According to vdW-DF-cx, La3AuAl3Si2 (space group P-62m) has a calculated bandgap energy of 0.00 eV.